Calculated properties

[DFT (PBEsol)] (101) Ba₃Sr₄ surface (space group I4/mmm), film 4.7 angstroms in thickness: γ_surf = 0.41 J/m²
[DFT (PBEsol)] (112̄0) Ca₅Mg surface (space group P6̄m2), film 7.6 angstroms in thickness: γ_surf = 0.53 J/m²
[MS-PBEl] (110) Zr₂TiCu surface (space group P4/mmm), film 4.3 angstroms in thickness (remark: doubtful: it includes the strain energy of another functional's geometry): γ_surf = 1.55 J/m²
[WC] MgZn2N2 (space group P-3m1), (11-20) surface, 5.0 Å film: γ_surf = 2.15 J/m²
[DFT (r2SCAN)] (112̄0) YScCTe surface (space group P6₃mc), film 9.2 angstroms in thickness: γ_surf = 1.01 J/m²
[DFT (r2SCAN)] (100) magnesium selenite surface (space group Pnma), film 5.9 angstroms in thickness: γ_surf = 0.65 J/m²
[hybrid DFT (HSE06)] (110) magnesium tin nitride surface (space group I4̄2d), film 5.1 angstroms in thickness: γ_surf = 1.81 J/m²
[MACE-MPA-0 (machine-learned potential)] (100) AgCu₇ surface (space group I4/mmm), film 9.1 angstroms in thickness: γ_surf = 1.26 J/m²
[AM05] NbWAl6 (space group C2/m), (010) surface, 3.9 Å film (remark: doubtful: it includes the strain energy of another functional's geometry): γ_surf = 2.25 J/m²
[HISS] (110) FePt₄ surface (space group I4/m), film 8.7 angstroms in thickness (remark: doubtful: it includes the strain energy of another functional's geometry): γ_surf = 2.23 J/m²
[PET-OMat-S (machine-learned potential)] (001) TiNi₄P₂ surface (space group P4₂/mnm), film 3.5 angstroms in thickness: γ_surf = 1.79 J/m²
[r²SCAN+rVV10] (100) NiCu₃ surface (space group I4/mmm), film 5.3 angstroms in thickness (remark: doubtful: it includes the strain energy of another functional's geometry): γ_surf = 2.32 J/m²
[PET-OMat-S+D3(BJ) (machine-learned potential)] KGdTe4 (space group P4/nbm), (100) surface, 6.7 Å film: γ_surf = 0.55 J/m²
[DFT (r2SCAN)] (001) Ag₄Al₇ surface (space group C2/m), film 6.6 angstroms in thickness: γ_surf = 1.02 J/m²
[HSE03] (110) Zr₂Ag₃ surface (space group I4/mmm), film 9.5 angstroms in thickness (remark: doubtful: it includes the strain energy of another functional's geometry): γ_surf = 1.45 J/m²
[SevenNet-l3i5 (machine-learned potential)] (0001) Ta₄Mo₃ surface (space group R3̄m), film 19.6 angstroms in thickness: γ_surf = 2.61 J/m²
[r²SCAN+D4] LaSO (space group Cmce), (110) surface, 10.7 Å film (remark: doubtful: it includes the strain energy of another functional's geometry): γ_surf = 1.09 J/m²
[SG4] K5LiSb2 (space group R-3m), (10-10) surface, 8.6 Å film (remark: doubtful: it includes the strain energy of another functional's geometry): γ_surf = 0.34 J/m²
[DFT (r2SCAN)] (010) Cs₂TlAs surface (space group P2₁/m), film 9.9 angstroms in thickness: γ_surf = 0.21 J/m²
[optB88-vdW] (101) Ti₄SiBi₂ surface (space group I4/mcm), film 4.4 angstroms in thickness (remark: doubtful: it includes the strain energy of another functional's geometry): γ_surf = 1.42 J/m²
[r²SCAN+SOC] (001) IrPtGe₂ surface (space group P2₁/m), film 18.6 angstroms in thickness (remark: doubtful: it includes the strain energy of another functional's geometry): γ_surf = 1.59 J/m²
[DFT-LDA] (100) K₃OBr surface (space group P4/mbm), film 10.9 angstroms in thickness (remark: doubtful: it includes the strain energy of another functional's geometry): γ_surf = 0.32 J/m²
[r²SCAN+D3(BJ)-ATM+SOC] (101̄0) KSrBi surface (space group P6₃/mmc), film 20.4 angstroms in thickness (remark: doubtful: it includes the strain energy of another functional's geometry): γ_surf = 0.89 J/m²
[hybrid DFT (HSE06)] (010) IrCuB surface (space group Fdd2), film 9.9 angstroms in thickness (remark: doubtful: it includes the strain energy of another functional's geometry): γ_surf = 2.13 J/m²